Computed values

Crystal & Symmetry & System & Method & Remark & Result \\
\hline
FePtCu₃ & Cm, monoclinic & - & PBEsol & - & lattice constant a 4.545 Å; lattice constant b 2.618 Å; lattice constant c 10.52 Å; density 11.84 g/cm³; mean distance to the nearest neighbour 2.536 Å; mean distance from Cu to its 12 nearest neighbours 2.583 Å \\
Sc₃Pd₂Al₃Ga & P-6, hexagonal & - & r2SCAN & doubtful & lattice constant a 6.734 Å \\
LaPtGe₂ & P2₁/m, monoclinic & - & r2SCAN & - & lattice constant a 4.427 Å; lattice constant b 4.427 Å; lattice constant c 8.920 Å \\
Mg₂Sc₂Au₃Zn & P-4m2, tetragonal & silver substitutional on magnesium (Ag_Mg), 1 in 8 & r2SCAN & - & lattice constant a 4.682 Å; lattice constant c 6.608 Å; mean distance from the doped site to its 8 nearest neighbours 2.911 Å; change in volume per atom -0.270 % \\
IrCo₅Ni & I4mm, tetragonal & gold substitutional on iridium (Au_Ir), 1 in 5 & r2SCAN & - & lattice constant a 2.575 Å; lattice constant c 24.25 Å; mean distance from the doped site to its 12 nearest neighbours 2.652 Å; change in volume per atom 0.786 % \\
orthorhombic SiS₂ & - & germanium substitutional on sulfur (Ge_S), 1 in 24 & r2SCAN+D3(BJ) & - & lattice constant a 5.144 Å; lattice constant b 10.22 Å; lattice constant c 5.541 Å; mean distance from the doped site to its 2 nearest neighbours 2.449 Å; change in volume per atom -0.021 % \\
stannite Cu2CdSnS4 & I-42m & Co substituting for Sn, 1 in 4 & r2SCAN & - & lattice constant a 5.531 Å; lattice constant c 10.82 Å; mean distance from the doped site to its 4 nearest neighbours 2.240 Å; change in volume per atom -2.405 % \\
Mg₂LaPt & Cmcm, orthorhombic & - & r2SCAN & - & lattice constant a 4.314 Å; lattice constant b 10.47 Å; lattice constant c 8.314 Å; density 6.769 g/cm³; mean distance to the nearest neighbour 2.843 Å; shortest distance between two atoms 2.793 Å \\